First-principles data

r2SCAN+D3(BJ)-ATM run on La3Cu4P4O2 in I4/mmm, neutral P-on-Cu antisite, 26-atom cell, from the pure elements finished: formation energy = 1.87 eV
PBEsol run on Al3Cr2 in P4_132, #213, (001) surface plane, 9.7 Å thick film (remark: doubtful) finished: mean distance to the nearest neighbour = 2.493 Å, distance between the film's outermost nuclei = 9.108 Å, shortest distance between two atoms = 2.239 Å
PBEsol run on L11 CuPt, Au incorporated on the Pt sublattice (Au_Pt), 1 out of 16 finished: density of states within about 0.4 eV of the Fermi level = 0.496 states/eV per atom
r2SCAN+rVV10 run on Sr3BaS4 in P4/mmm, #123, neutral Sr vacancy (V_Sr) (site 2 of 2), 32-atom supercell, referenced to the pure elements finished: formation energy = 8.21 eV
AM05 run on Zn4CaSr3 in P4/mmm, #123 finished: density of states within about 0.4 eV of the Fermi level = 0.625 states/eV per atom
optB88-vdW run on Pd7Ti in I4/mmm, #139 (remark: doubtful: it includes the strain energy of another functional's geometry) finished: formation energy = -0.38 eV per atom
r²SCAN run on Sn2Pd4ScY in R-3m, #166, Sb incorporated on the Sn sublattice (Sb_Sn), 1 out of 8 finished: substitution energy = -0.05 eV
HSE06 run on GaV4C3 in P6_3/mmc, #194, B incorporated on the C sublattice (B_C) (site 1 of 2), 16.7% B-doped finished: density of states within about 0.4 eV of the Fermi level = 0.286 states/eV per atom
PBEsol run on Mg2ZnO3 in Cmc21 finished: volume = 11.9 Å³ per atom
SOGGA run on Cd5OS4 in I-4m2, #119, Te incorporated on the S sublattice (Te_S) (site 2 of 2), 1 out of 12 (remark: doubtful: it includes the strain energy of another functional's geometry) finished: substitution energy = 0.84 eV
r2SCAN+D3(BJ) run on Sn4S3Se2Te3 in P3m1, #156, neutral S vacancy (V_S) (site 1 of 3), periodic cell with 36 atoms (remark: doubtful: a reported test of magnetic order or of stability may not show what is said of it) finished: mean outward shift of the defect site's first shell of neighbours = -0.411 Å, largest shift of a host atom = 1.206 Å
r²SCAN run on CuNiY in Pmma, #51, neutral Y-on-Cu antisite (Y_Cu), periodic cell with 24 atoms finished: density of states within about 0.4 eV of the Fermi level = 0.675 states/eV per atom